Calculated properties

Calculations on Cs4Au3Tl in #25 with DFT (r2SCAN) yield an average atomic basin volume of cesium from Bader analysis of 43.5 Å3, an average atomic basin volume of gold from Bader analysis of 42.1 Å3 and an average atomic basin volume of thallium from Bader analysis of 45.9 Å3.

Calculations on Sc2PtCu in #123 with DFT (r2SCAN) yield an average atomic basin volume of scandium from Bader analysis of 10.8 Å3, an average atomic basin volume of platinum from Bader analysis of 27.4 Å3 and an average atomic basin volume of copper from Bader analysis of 20.4 Å3.

With DFT (r2SCAN), we obtain for Y3CoNi3 in C2/m an average atomic basin volume of yttrium from Bader analysis of 16.5 Å3, an average atomic basin volume of cobalt from Bader analysis of 18.3 Å3 and an average atomic basin volume of nickel from Bader analysis of 21.7 Å3.

With DFT (r2SCAN), we obtain for Zr5SnSb2 in #140 an average atomic basin volume of zirconium from Bader analysis of 18.0 Å3, an average atomic basin volume of tin from Bader analysis of 26.7 Å3 and an average atomic basin volume of antimony from Bader analysis of 30.9 Å3.

Calculations on KIn5Se8 in #12 with r2SCAN+rVV10 yield an average atomic basin volume of potassium from Bader analysis of 23.5 Å3, an average atomic basin volume of indium from Bader analysis of 17.9 Å3 and an average atomic basin volume of selenium from Bader analysis of 33.2 Å3.

With DFT (r2SCAN), we obtain for Au4In3Sb3 in #156 an average atomic basin volume of gold from Bader analysis of 24.5 Å3, an average atomic basin volume of indium from Bader analysis of 21.5 Å3 and an average atomic basin volume of antimony from Bader analysis of 26.5 Å3.

Calculations on BiAsO3 in P21/c with r2SCAN+rVV10 yield an average atomic basin volume of bismuth from Bader analysis of 19.1 Å3, an average atomic basin volume of arsenic from Bader analysis of 14.1 Å3 and an average atomic basin volume of oxygen from Bader analysis of 13.8 Å3.

Calculations on ScCuGe2 in #63 with DFT (r2SCAN) yield an average atomic basin volume of scandium from Bader analysis of 12.4 Å3, an average atomic basin volume of copper from Bader analysis of 14.9 Å3 and an average atomic basin volume of germanium from Bader analysis of 20.3 Å3.

With r2SCAN+rVV10, we obtain for As2SeS2 in #166 an average atomic basin volume of arsenic from Bader analysis of 16.2 Å3, an average atomic basin volume of selenium from Bader analysis of 22.9 Å3 and an average atomic basin volume of sulfur from Bader analysis of 25.6 Å3.

With DFT (r2SCAN), we obtain for Sc5PdCu4 in #123 an average atomic basin volume of scandium from Bader analysis of 11.4 Å3, an average atomic basin volume of palladium from Bader analysis of 24.9 Å3 and an average atomic basin volume of copper from Bader analysis of 22.3 Å3.

With r2SCAN+rVV10, we obtain for Y4AlTeSe2 in #10 an average atomic basin volume of yttrium from Bader analysis of 17.1 Å3, an average atomic basin volume of aluminum from Bader analysis of 35.7 Å3, an average atomic basin volume of tellurium from Bader analysis of 38.6 Å3 and an average atomic basin volume of selenium from Bader analysis of 32.7 Å3.

Calculations on RbLu(NH2)4 in #15 with DFT (r2SCAN) yield an average atomic basin volume of rubidium from Bader analysis of 27.9 Å3, an average atomic basin volume of lutetium from Bader analysis of 12.8 Å3, an average atomic basin volume of nitrogen from Bader analysis of 18.6 Å3 and an average atomic basin volume of hydrogen from Bader analysis of 5.3 Å3.

Calculations on Sr3Pd2Sn3 in #12 with DFT (r2SCAN) yield an average atomic basin volume of strontium from Bader analysis of 20.7 Å3, an average atomic basin volume of palladium from Bader analysis of 25.7 Å3 and an average atomic basin volume of tin from Bader analysis of 37.5 Å3.

Calculations on Nd3CBr5 in #2 with r2SCAN+rVV10 yield an average atomic basin volume of neodymium from Bader analysis of 20.6 Å3, an average atomic basin volume of carbon from Bader analysis of 15.3 Å3 and an average atomic basin volume of bromine from Bader analysis of 38.3 Å3.

Calculations on C16H13ClINO in P-1 with r2SCAN+rVV10 yield an average atomic basin volume of carbon from Bader analysis of 10.6 Å3, an average atomic basin volume of hydrogen from Bader analysis of 6.5 Å3, an average atomic basin volume of oxygen from Bader analysis of 18.7 Å3, an average atomic basin volume of nitrogen from Bader analysis of 10.7 Å3, an average atomic basin volume of iodine from Bader analysis of 45.2 Å3 and an average atomic basin volume of chlorine from Bader analysis of 29.3 Å3.

Calculations on Ruddlesden–Popper Sr4Cr3O10 with r2SCAN+U yield an average atomic basin volume of strontium from Bader analysis of 15.4 Å3, an average atomic basin volume of chromium from Bader analysis of 6.6 Å3 and an average atomic basin volume of oxygen from Bader analysis of 12.1 Å3.

With DFT (r2SCAN), we obtain for CeTcAsN in #129 an average atomic basin volume of cerium from Bader analysis of 17.7 Å3, an average atomic basin volume of technetium from Bader analysis of 17.6 Å3, an average atomic basin volume of arsenic from Bader analysis of 21.9 Å3 and an average atomic basin volume of nitrogen from Bader analysis of 12.7 Å3.

Calculations on CsNaCeBr6 in #163 with r2SCAN+rVV10 yield an average atomic basin volume of cesium from Bader analysis of 40.2 Å3, an average atomic basin volume of sodium from Bader analysis of 9.4 Å3, an average atomic basin volume of cerium from Bader analysis of 18.8 Å3 and an average atomic basin volume of bromine from Bader analysis of 43.9 Å3.

Calculations on ordered NbSI0.5Br0.5 in #44 with r2SCAN+rVV10 yield an average atomic basin volume of niobium from Bader analysis of 13.9 Å3, an average atomic basin volume of sulfur from Bader analysis of 25.5 Å3, an average atomic basin volume of iodine from Bader analysis of 35.1 Å3 and an average atomic basin volume of bromine from Bader analysis of 29.2 Å3.

With DFT (r2SCAN), we obtain for TiMo2Cr in #216 an average atomic basin volume of titanium from Bader analysis of 10.0 Å3, an average atomic basin volume of molybdenum from Bader analysis of 18.0 Å3 and an average atomic basin volume of chromium from Bader analysis of 13.4 Å3.

Calculations on Sc2TaRu5Si2 in P4/mbm with DFT (r2SCAN) yield an average atomic basin volume of scandium from Bader analysis of 10.5 Å3, an average atomic basin volume of tantalum from Bader analysis of 13.6 Å3, an average atomic basin volume of ruthenium from Bader analysis of 19.5 Å3 and an average atomic basin volume of silicon from Bader analysis of 10.2 Å3.

With r2SCAN+rVV10, we obtain for Bi2CuS4 in #62 an average atomic basin volume of bismuth from Bader analysis of 22.1 Å3, an average atomic basin volume of copper from Bader analysis of 17.5 Å3 and an average atomic basin volume of sulfur from Bader analysis of 28.2 Å3.

Calculations on PdAu2Zn7 in #156 with DFT (r2SCAN) yield an average atomic basin volume of palladium from Bader analysis of 19.6 Å3, an average atomic basin volume of gold from Bader analysis of 23.3 Å3 and an average atomic basin volume of zinc from Bader analysis of 13.5 Å3.

With DFT (r2SCAN), we obtain for calcium titanate in #14 an average atomic basin volume of calcium from Bader analysis of 11.9 Å3, an average atomic basin volume of titanium from Bader analysis of 7.8 Å3 and an average atomic basin volume of oxygen from Bader analysis of 14.9 Å3.

With DFT (r2SCAN), we obtain for Sc2Ni2Ga in C2/c an average atomic basin volume of scandium from Bader analysis of 11.4 Å3, an average atomic basin volume of nickel from Bader analysis of 18.2 Å3 and an average atomic basin volume of gallium from Bader analysis of 19.5 Å3.

Calculations on MgGe2VO6 in #14 with r2SCAN+U yield an average atomic basin volume of magnesium from Bader analysis of 4.8 Å3, an average atomic basin volume of germanium from Bader analysis of 7.9 Å3, an average atomic basin volume of vanadium from Bader analysis of 9.9 Å3 and an average atomic basin volume of oxygen from Bader analysis of 14.2 Å3.

Calculations on SrAu2Al in #62 with DFT (r2SCAN) yield an average atomic basin volume of strontium from Bader analysis of 19.0 Å3, an average atomic basin volume of gold from Bader analysis of 32.3 Å3 and an average atomic basin volume of aluminum from Bader analysis of 8.5 Å3.

With r2SCAN+rVV10, we obtain for TaPtTe2 in #14 an average atomic basin volume of platinum from Bader analysis of 20.0 Å3, an average atomic basin volume of tantalum from Bader analysis of 14.8 Å3 and an average atomic basin volume of tellurium from Bader analysis of 31.6 Å3.

Calculations on KBe2B2O4(BO3) in Pmn21 with DFT (r2SCAN) yield an average atomic basin volume of potassium from Bader analysis of 20.6 Å3, an average atomic basin volume of beryllium from Bader analysis of 1.4 Å3, an average atomic basin volume of boron from Bader analysis of 1.7 Å3 and an average atomic basin volume of oxygen from Bader analysis of 16.5 Å3.

Calculations on Sc2Co3Rh in #194 with DFT (r2SCAN) yield an average atomic basin volume of scandium from Bader analysis of 10.7 Å3, an average atomic basin volume of cobalt from Bader analysis of 14.8 Å3 and an average atomic basin volume of rhodium from Bader analysis of 20.5 Å3.

With DFT (r2SCAN), we obtain for SrPd2Sn3 in #12 an average atomic basin volume of strontium from Bader analysis of 19.9 Å3, an average atomic basin volume of palladium from Bader analysis of 23.6 Å3 and an average atomic basin volume of tin from Bader analysis of 24.7 Å3.

With DFT (r2SCAN), we obtain for Ga2GeS4 in #66 an average atomic basin volume of germanium from Bader analysis of 18.9 Å3, an average atomic basin volume of gallium from Bader analysis of 11.7 Å3 and an average atomic basin volume of sulfur from Bader analysis of 26.0 Å3.